We ran transition-state theory on optB88-vdW//r²SCAN+rVV10 on the reaction Si-H* + SiH3Me → Si-SiH2Me* + H2 (SiH3Me = methylsilane) on Si(100)-(2×1), with one H on each dimer atom (1.18 nm² cell, gas at 10 Pa) (remark: r2SCAN+rVV10 missed its lab check on sticking probabilities; with estimated vibrations) and found that its lg(k/s⁻¹) for the reaction starting from the adsorbed state, 250 °C is -9.4.
When the reaction SiMe2(tBu)(NMe2) → SiMe2(tBu)* + NMe2* (with further changes of bonds; SiMe2(tBu)(NMe2) = (tert-butyl)(dimethylamino)dimethylsilane) on amorphous HfO2 with 6.7 OH per nm² (1.19 nm² cell, gas at 10 Pa) is calculated with transition-state theory on rev-vdW-DF2//r²SCAN+rVV10 (remark: this method missed its lab check on sticking probabilities; a lower path may exist; one patch of a glass that a learned potential made; with estimated vibrations), the lg(k/s⁻¹) for the reaction starting from the adsorbed state, 250 °C is -8.9.
We ran transition-state theory on optB88-vdW//r²SCAN+rVV10 on the reaction O-[C3H9Si]* + HfCl4 → O-HfCl3* + [C3H9Si]Cl at a full inhibitor layer of (dimethylamino)trimethylsilane (bound by SiMe3(NMe2) + H* → SiC3H9* + C2H7N; 0.7 per nm²) on SiOCH model surface of methylated a-SiO2 (2.8 Si-CH3/nm², 1.4 OH/nm²) (1.45 nm² cell, gas at 10 Pa) (remark: not checked against measurements; one patch of a glass that a learned potential made; the slab may have a lower form; with estimated vibrations) and found that its lg(k/s⁻¹) for the reaction starting from the adsorbed state, 250 °C is -0.3.
When the reaction [CH3S]* + Hf(NMe2)4 → NMe2* + [CH3S]Hf(NMe2)3 (Hf(NMe2)4 = tetrakis(dimethylamido)hafnium) at a full inhibitor layer of methanethiol (bound by MeSH → CH3S* + ½ H2; 8.1 per nm²) on bare (110) face of tungsten (1.48 nm² cell, gas at 10 Pa) is calculated with transition-state theory on optB88-vdW//r²SCAN+rVV10 (remark: not checked against measurements; from a constrained structure, not a true saddle; with estimated vibrations), the lg(k/s⁻¹) for the reaction starting from the adsorbed state, 250 °C is -40.5.
We ran transition-state theory on rev-vdW-DF2//r²SCAN+rVV10 on the reaction HfCl4 → HfCl4* (between the inhibitors) at a full inhibitor layer of butanal (bound by butanal → C4H7O* + ½ H2; 5.6 per nm²), less one molecule per cell, on clean TiN(100) (1.78 nm² cell, gas at 10 Pa) (remark: not checked against measurements; from a constrained structure, not a true saddle; the top may be a constrained point on the way into the layer; with estimated vibrations) and found that its lg(k/s⁻¹) for the reaction starting from the adsorbed state, 250 °C is 9.8.
We ran transition-state theory on optB88-vdW//r²SCAN+rVV10 on the reaction N-H* + HfCp(NMe2)3 → N-Hf(C5H5)(NMe2)2* + HNMe2 (HfCp(NMe2)3 = (cyclopentadienyl)tris(dimethylamido)hafnium) at a full inhibitor layer of butyltrihydroxysilane (bound by Si(nBu)(OH)3 + NH2* → SiC4H11O3* + NH3; 3.4 per nm²), less one molecule per cell, on amorphous Si3N4 surface with 4.3 NH2 nm⁻² and 4.3 NH nm⁻² (1.16 nm² cell, gas at 10 Pa) (remark: not checked against measurements; an unconfirmed saddle; its edge-sharing tetrahedra may be unusually reactive; one patch of a glass that a learned potential made; the reference layer relaxed to a lower form; the slab has a lower form; with estimated vibrations) and found that its lg(k/s⁻¹) for the reaction starting from the adsorbed state, 250 °C is -12.0.
When the reaction [C4H9S]* + MoO2(acac)2 → acac* + [C4H9S]MoO2(acac) (MoO2(acac)2 = bis(acetylacetonato)dioxomolybdenum) at a full inhibitor layer of butanethiol (bound by BuSH → C4H9S* + ½ H2; 5.9 per nm²) on bare (110) face of molybdenum (1.54 nm² cell, gas at 10 Pa) is calculated with transition-state theory on rev-vdW-DF2//r²SCAN+rVV10 (remark: not checked against measurements; a structure isn't fully relaxed; from a constrained structure, not a true saddle; its electronic state is in doubt; with estimated vibrations), the lg(k/s⁻¹) for the reaction starting from the adsorbed state, 250 °C is -58.2.
We ran transition-state theory on optB88-vdW//r²SCAN+rVV10 on the reaction [CH3O3S]* + HfCp(NMe2)3 → NMe2* + [CH3O3S]Hf(C5H5)(NMe2)2* (HfCp(NMe2)3 = (cyclopentadienyl)tris(dimethylamido)hafnium) at a full inhibitor layer of methanesulfonic acid (bound by MeSO3H → CH3SO3* + ½ H2; 5.7 per nm²) on bare Ru(0001) (1.57 nm² cell, gas at 10 Pa) (remark: not checked against measurements; from a constrained structure, not a true saddle; its electronic state is in doubt; with estimated vibrations) and found that its lg(k/s⁻¹) for the reaction starting from the adsorbed state, 250 °C is -51.4.
We ran transition-state theory on HSE06-D3(BJ)//r²SCAN+rVV10 on the reaction triazole → C2H2N3* + H* (by N-H scission; triazole = 1,2,4-triazole) on amorphous Al2O3 with 7.2 OH per nm² (1.11 nm² cell, gas at 10 Pa) (remark: r2SCAN+rVV10 missed its lab check on sticking probabilities; includes a surface proton's move; one patch of a glass that a learned potential made; other bonds change too; the slab has a lower form; with estimated vibrations) and found that its lg(k/s⁻¹) for the reaction starting from the adsorbed state, 250 °C is 4.1.
When the reaction Hf(NMe2)4 → C8H23HfN4* + H* (by C-H scission; Hf(NMe2)4 = tetrakis(dimethylamido)hafnium) at a full inhibitor layer of butylamine (bound by BuNH2 → C4H10N* + ½ H2; 6.1 per nm²) on bare (111) face of copper (1.48 nm² cell, gas at 10 Pa) is calculated with transition-state theory on optB88-vdW//r²SCAN+rVV10 (remark: not checked against measurements; a surface atom is drawn up, over an unknown barrier; from a constrained structure, not a true saddle; with estimated vibrations), the lg(k/s⁻¹) for the reaction starting from the adsorbed state, 250 °C is -30.9.
We ran transition-state theory on optB88-vdW//r²SCAN+rVV10 on the reaction Hf(NMe2)4 → Hf(NMe2)3* + NMe2* (Hf(NMe2)4 = tetrakis(dimethylamido)hafnium) on hydroxylated ZrO2(-111) in the monoclinic phase, with 4.5 bridging OH/nm² (1.33 nm² cell, gas at 10 Pa) (remark: r2SCAN+rVV10 missed its lab check on sticking probabilities; includes a rearrangement of the surface; with estimated vibrations) and found that its lg(k/s⁻¹) for the reaction starting from the adsorbed state, 250 °C is 2.0.